An O atom (bonded to Ru, and to O and Hf of the surface) of intact adsorbed RuO4 on bare monoclinic HfO2(001) (coverage 0.95 per nm²) was studied in r2SCAN ΔSCF on r2SCAN+rVV10 geometries (remark: its lab check passed, but had no case like this; the surface is metastable, as it has a lower form; a bond of the surface opens; less sure, as electrons probably drifted into a level that the hole pulls down), where its O 1s BE (vs. E_vac of the adsorbate-free surface, one-point calibration to experiment) equals 539.11 eV, its ΔE_B(O 1s) relative to the substrate line equals 3.06 eV and its O 1s core-level shift from the substrate line (final-state part only) equals -0.30 eV.
A surface O atom (bonded to Si, and to V of the adsorbate; 0.3 Å below the adsorbate-free surface's top heavy atom) beside the adsorbed product of the step O-H* + V(NMe2)4 → O-V(NMe2)3* + HNMe2 on α-cristobalite SiO2(101) with 4.9 single silanols per nm² (coverage 0.61 per nm²) was studied in PBEsol ΔSCF on r2SCAN+rVV10 geometries (remark: its lab check passed, but had no case like this; the product may have lower forms), where its O 1s BE (vs. E_vac of the adsorbate-free surface, one-point calibration to experiment) equals 536.42 eV and its ΔE_B(O 1s) relative to the substrate line equals -1.52 eV.